Within HSE06 hybrid DFT, O interstitial near the amorphous Al2O3/amorphous InGaZnO4 interface (distance 6.0 Å into a-InGaZnO4 from interface 2, bonding: 2 O (q = +2), 1 Ga + 3 In + 1 Zn (q = -2)) (remark: one site in one model; shallow levels aren't counted; includes a wider rearrangement of the stack; the defect moves or rebonds away from this site) is found to have a stable charge with the Fermi level at the VBM of amorphous InGaZnO4 of 2 e and a stable charge with the Fermi level at the CBM of amorphous InGaZnO4 of -2 e. Within r2SCAN on HSE06 geometries, a La_{Hf} center in ferroelectric orthorhombic HfO2 (charge +2, spin 3/2, about C1 symmetry, nucleus: O with 1 O at 2.08 Å and 4 Hf at 2.20 to 2.32 Å, 6.33 Å from the atom with the most spin) (remark: a lower, rearranged state exists; the ground state is unsure; the defect's images may have set the spin's place; the electron may be partly the host's own) is found to have a quadrupole coupling eQVzz/h of ¹⁷O of -5.83 MHz and a net spin on the atom (in its Voronoi cell) of 0.375 electrons. Within r2SCAN on HSE06 geometries, a Rh_{Mg} center in cubic MgO (space group Fm-3m) (charge -1, spin 1, about Oh symmetry) is found to have a net spin on all the Mg atoms of 0.01 electrons, a net spin on all the O atoms of 0.38 electrons and a net spin on all the Rh atoms of 1.62 electrons. Within r2SCAN meta-GGA, an O atom (bonded to 2 Ga and 1 Zn; 2.76 Å from the defect) at an O vacancy holding one H (charge +1; as H on metal; the missing O was bonded to 2 Ga and 1 Zn; nearest metals Ga at 1.8 Å, Ga at 2.7 Å, Zn at 3.0 Å, Zn at 3.5 Å and Ga at 3.6 Å) in amorphous oxide of Ga and Zn in the atomic ratio 1:1 (remark: not checked against measurements; a learned potential made the glass; without the cell's charged background, about 0.2 eV higher per unit of positive charge; with the core hole its sign may differ) is found to have an initial-state O 1s binding-energy shift (relative to its element's mean in the defect-free film) of 0.07 eV and an initial-state O 1s binding-energy shift (relative to the same atom without the defect) of -0.13 eV. Within r2SCAN on r2SCAN+rVV10 geometries, an O atom (in C2H6O2Sb; bonded to C and Sb; accepting an H bond from O) of the adsorbed product of the step O-Sb(OEt)2* + H2O → O-Sb(OH)(OEt)* + EtOH (earlier: Sb(OEt)3 binds at O-H and loses OEt as EtOH) on OH-terminated α-cristobalite SiO2(101) bearing 4.9 single Si–OH groups per square nanometer (adsorbed at an areal density of 0.61/nm²) (remark: the product may have lower forms; less sure, as electrons probably drifted into a level that the hole pulls down) is found to have a Bader charge of O (with the core hole, counting its charge) of -0.71 e and an adsorbate's gain of Bader electrons with the core hole (which overstates the charge transfer) of 0.15. Within harmonic transition-state theory on optB88-vdW//rev-vdW-DF2, the reaction Ir(MeCp)(cod)* → Ir(cyclo[C(CH2)CHCHCHCH])(cod)* + H* on Ir(211) precovered with 7.7 CO per nm² (1.82 nm² cell, cod: 1,5-cyclooctadiene) (remark: the same calculation in rev-vdW-DF2 missed its lab check on clean surfaces' barriers; any barrier to entering the layer is left out; may be too fast, as any rise to the separated fragments isn't counted) is found to have a log10 of the reaction probability per collision from the gas (300 °C, if the layer doesn't block it) of 0.0. Within PBEsol ΔSCF on HSE06 geometries, an O atom (bonded to 1 H at 0.99 Å and 2 Si at 1.79 to 1.80 Å; bonded to the added H; at the Si/SiO2 interface at the channel's upper face) at interstitial H (charge +1; 1.0 Å into the amorphous SiO2 from the Si/SiO2 interface at the channel's upper face) in a stack of ZrO2 on Si(001) with an interfacial SiO2 layer (remark: atoms' shifts narrowly missed their lab check; one small model of the interface) is found to have a core-level O 1s binding-energy shift (relative to the mean line inside the amorphous SiO2 on the channel's upper face without the defect) of 1.59 eV, an initial-state part of the O 1s shift (relative to the mean line inside the amorphous SiO2 on the channel's upper face without the defect) of 2.37 eV and a final-state (screening) part of the O 1s shift (relative to the mean line inside the amorphous SiO2 on the channel's upper face without the defect) of -0.78 eV. Within PBEsol on r2SCAN geometries, a Ga_{N} center in hexagonal NNb (space group P-6m2) (remark: not checked against measurements) is found to have a solution energy (against bulk Ga and N2) of 7.68 eV. N on O's site in θ-Al2O3 (space group C2/m) (on the O site with 3 Al neighbours at a mean 1.79 Å, net spin 0 μB at charge +1 and 1 μB at charge 0) was studied in HSE06 hybrid DFT (remark: a lower electronic state was found; such barriers missed their lab check, and real ones can be far lower), where its classical capture barrier from the configuration-coordinate curves (hole capture at charge 0) equals 0.17 eV. Within transition-state theory with Eckart tunneling on PW6B95-D3(BJ)//ωB97X-D3(BJ), the gas-phase protolysis Mo((CH3)3CN)2(N(CH3)2)2 + N2H4 → Mo((CH3)3CN)2(N(CH3)2)(NH2NH) + HN(CH3)2 (remark: the same calculation in ωB97M-V missed its lab check on rates) is found to have a log10 of the rate constant in cm³ molecule⁻¹ s⁻¹ (100 °C, high-pressure limit) of -22.4, a log10 of the rate constant in cm³ molecule⁻¹ s⁻¹ (200 °C, high-pressure limit) of -21.1, a log10 of the rate constant in cm³ molecule⁻¹ s⁻¹ (300 °C, high-pressure limit) of -20.1 and a log10 of the rate constant in cm³ molecule⁻¹ s⁻¹ (400 °C, high-pressure limit) of -19.4. Within PBEsol on rescaled r2SCAN geometries, a free-standing 1.08 nm diameter [2-1-10] nanowire of NbSi2 (space group P6222) (30 atoms per repeat, as Nb10Si20, 300 K, current along the wire) (remark: not checked against measurements; partly reconstructed from the ideal cut; functionals differ widely on its moments; its moments gain little, and may vanish with more k-points; very sensitive to the Fermi level) is found to have a ballistic conductance of 2.01 G₀, a ballistic conductance per cross-sectional area of 0.171 ×10¹⁵ S/m², a ratio to the bulk's ballistic conductance per area of 0.476 and a ratio to the bulk's conductivity (at the same constant relaxation time) of 0.210. an unsupported 8-cation-layer Hf0.5Zr0.5O2 (011) slab cleaved from the centrosymmetric orthorhombic Pbcn phase (indices defined for lattice constants 4.9, 5.7, 5.2 Å, hafnium and zirconium occupying alternate planes, double-sided adsorption with 2 H2O per side in a 38 Å² cell) was studied in one-shot HSE06 on r2SCAN+rVV10 orbitals and geometries (remark: this method missed its lab check; it may have no barrier to the lower form; sensitive to the arrangement of H; only metastable; the k-mesh can miss a band edge), where its ionisation energy (from the bulk band edge, face with the higher vacuum level) equals 8.10 eV and its ionisation energy (from the bulk band edge, face with the lower vacuum level) equals 7.98 eV.